Computed values

At the r2SCAN+rVV10 level, a surface Au atom (bonded to 9 Au, and to Mo of the adsorbate; level with the adsorbate-free surface's top heavy atom; one of 2 alike) beside the adsorbed product of the step MoO2Cl2 → MoO2Cl* + Cl* on bare Au(111) (coverage 0.86 per nm²) (remark: the real surface's full reconstruction is left out; the product may have lower forms) shows a shortest bond length Au-Au of 2.80 Å, a longest bond length Au-Au of 2.97 Å and a bond length Au-Mo (to the adsorbate) of 2.95 Å.
At the PBE0-D3(BJ)/SMD//B3LYP-D4 level, the aqueous oxidation of the Si-Si bond of Si(NH2)3-SiH3 (a cluster model of silicon-rich nitride) by peracetic acid (3 additional explicit water molecules, 1 M etchant, stepwise oxidation) (remark: this method missed its lab check) shows a Gibbs energy barrier at 25 °C (largest rise from the reactants or any minimum reached first) of 34.3 kJ/mol and a log10 of the Eyring rate per bond in s⁻¹ (25 °C, 1 mol/L of etchant) of 6.8.
According to PBEsol ΔSCF on r2SCAN+rVV10 geometries, a surface O atom (bonded to 2 Al, and to Si of the adsorbate; level with the adsorbate-free surface's top heavy atom; one of 2 alike) beside the adsorbed product of the step O-H* + O-SiH3* → (O)2SiH2* + H2 (earlier: SiH3(NiPr2) binds at O-H and loses NiPr2 as HNiPr2) on (0001)-oriented α-Al2O3 with its surface hydroxylated to 15.3 bridging OH per nm² (surface coverage 0.73 nm⁻²) (remark: its lab check passed, but had no case like this; the product may have lower forms) has a core-level O 1s binding energy (from the vacuum level of the adsorbate-free surface, calibrated to one measured line) of 535.10 eV and a core-level O 1s binding-energy shift (relative to the substrate's own line) of 0.76 eV.
At the DFT (r2SCAN) level, an O atom (bonded to 2 In and 2 Zn; 3.74 Å from the defect) at interstitial H (charge -1; as a hydroxyl; nearest metals Zn at 2.3 Å, Zn at 2.4 Å, Zn at 2.7 Å, In at 2.7 Å and In at 3.0 Å) in a-In-Zn-O (cation ratio In:Zn = 2:1) (remark: not checked against measurements; a learned potential made the glass; it may ionize in a larger cell; metals trap two of the electrons, and in HSE06 such forms are almost never as stable as charge +1; without the cell's charged background, about 0.2 eV higher per unit of positive charge; with the core hole its sign may differ) shows an initial-state O 1s binding-energy shift (relative to its element's mean in the defect-free film) of 0.33 eV and an initial-state O 1s binding-energy shift (relative to the same atom without the defect) of 0.16 eV.
At the DFT-PBEsol level, diffusion of the interstitial F along the coincidence interface of Si-terminated NiSi2(111) with Ti-terminated TiN(111) (matched at 7:12 surface cells, rotated by 10.9°, TiN strained by -2.8% and -2.8%) (remark: the same calculation in r2SCAN missed its lab check; an idealized interface) shows a segregation energy from the same defect in bulk NiSi2 (negative if bound) of -2.09 eV.
At the r2SCAN+rVV10 level, the band of the bend of CH bonded to two C and Ru (mixed with the C-C stretch of CH bonded to two C and Ru; the 3rd highest in wavenumber of 5 such; 2 modes per cell) at the reacting site before the step O-Ru(C5H5)* + HCOOH → O-Ru(O2CH)* + CpH (earlier: RuCp2 binds at O-H and loses Cp as CpH) on α-cristobalite SiO2(101) with 4.9 single silanols per nm² (1.6 nm² cell) shows a share of the named motion in the band of 78 %.
At the PBEsol ΔSCF on r2SCAN+rVV10 geometries level, a surface Hf atom (bonded to 5 O, and to Cl of the adsorbate; 1.7 Å below the adsorbate-free surface's top heavy atom) beside reacted HfCl4 (split into Cl3Hf (on Hf and O) and Cl (on Hf)) on bare amorphous HfO2 (coverage 0.84 per nm²) (remark: its lab check passed, but had no case like this; one small patch, and a learned potential made the glass; its calibration, in a metal, may not carry over; other products may be lower; less sure for a transition metal in a compound) shows a core-level Hf 4f7/2 binding energy (from the vacuum level of the adsorbate-free surface, calibrated to one measured line) of 21.68 eV.
At the CCSD(T)//ωB97X-D3(BJ) level, the gas-phase dissociative ionization e⁻ + SnH3(NHtBu) → SnH2(NHtBu) + H⁺ + 2 e⁻ (remark: not checked against measurements) shows a thermochemical threshold energy at 0 K of 16.68 eV.
According to r2SCAN+rVV10//rev-vdW-DF2, the reaction Ru(C6H6)(chd)(g) + 8 H2(g) → Ru(s) + C6H6(g) + 6 CH4(g) (chd: 1,3-cyclohexadiene) (remark: this method missed its lab check, putting depositions too far uphill) has an electronic reaction energy of -8.15 eV, a reaction free energy with each gas at 1 bar (200 °C) of -6.33 eV, a reaction free energy with each gas at 1 bar (300 °C) of -6.19 eV and a reaction free energy with each gas at 1 bar (400 °C) of -6.02 eV.
According to DFT (r2SCAN), an O atom (bonded to 1 In, 1 Ga and 1 Zn; 2.69 Å from the defect) at an O vacancy (charge +2; the missing O was bonded to 3 In and 1 Zn; nearest metals In at 2.3 Å, In at 2.3 Å, In at 2.4 Å, Zn at 2.8 Å and Zn at 3.3 Å) in amorphous In-Ga-Zn oxide (In:Ga:Zn = 2:1:3) (remark: not checked against measurements; a learned potential made the glass; without the cell's charged background, about 0.2 eV higher per unit of positive charge; with the core hole its sign may differ) has an initial-state O 1s binding-energy shift (relative to its element's mean in the defect-free film) of 0.25 eV and an initial-state O 1s binding-energy shift (relative to the same atom without the defect) of 0.29 eV.
At the ωB97M(2) with measured sublimation enthalpies and rev-vdW-DF2's formation energy of the solid level, the reaction Cu(P(CH3)3)Cp(g) + 2 [AlH(CH3)2]2(g) → CuAl(s) + Al(CH3)2Cp(g) + 2 Al(CH3)3(g) + P(CH3)3(g) + 2 H2(g) (remark: the same calculation in ωB97M-V missed its lab check) shows a reaction enthalpy at 298 K of 0.82 eV.
According to optB86b-vdW, a bilayer of BiTeCl (Te-Bi-Cl from the bottom) sliding from AbC AcB to AbC BaC stacking (anion positions in capital letters, lowest atomic plane first) (remark: not checked against measurements) has a lattice constant (fixed at the lone layer's) of 4.236 Å, a change in the electrostatic potential step (vacuum above minus below) of 43.8 mV and a switchable 2D polarization (half the magnitude of the change in the vertical dipole per area) of 0.194 pC/m.
At the PBE0-D3(BJ)//ωB97X-D3(BJ) level, gaseous Pt(CH3CH(CH3)O)F5 (remark: the singlet is spin-contaminated, so the true gap may be twice this; a species has a lower, rearranged form; strong spin-orbit coupling is left out) shows an energy of the singlet relative to the triplet of 2.9 kJ/mol.
According to PBEsol on r2SCAN geometries, interstitial Rh in amorphous Si4O5N2 (lowest-energy site per supercell, averaged over supercells) (remark: not checked against measurements; a learned potential made the glass; this method may prefer other sites) has a transition level above valence band (+1/0) of 1.31 eV.
At the RPBE//r2SCAN+rVV10 level, the ligand transfer F* + SiHCl(CH3)2 → Cl* + SiHF(CH3)2, which hands Cl to a top Mg atom (originally bonded to 5 F) on MgF2 (110) (in-plane supercell area: 1.58 nm2) (remark: not checked against measurements; the ligand ends on another atom) shows a reaction energy (from the most strongly bound state found to the separated products) of 0.37 eV.
According to LAK ΔSCF on r2SCAN geometries, a Ga atom (with a share of the trapped electrons; neighbours O at 1.89, 1.92 and 1.93 Å; nearest metal Zn at 2.37 Å; 3.08 Å from the defect) at an O vacancy holding one H (charge -1; as H on metal; the missing O was bonded to 2 Ga and 2 Zn; nearest metals Zn at 1.8 Å, Zn at 2.2 Å, Ga at 2.7 Å, Ga at 3.1 Å and Ga at 3.4 Å) in amorphous phase of In-Ga-Zn-O with 1:3:6 cation stoichiometry (remark: not checked against measurements; a learned potential made the glass; it may ionize in a larger cell; metals trap two of the electrons, and in HSE06 such forms are almost never as stable as charge +1; without the cell's charged background, about 0.2 eV higher per unit of positive charge) has a core-level Ga 2p binding-energy shift (relative to its element's mean in the defect-free film) of -0.71 eV.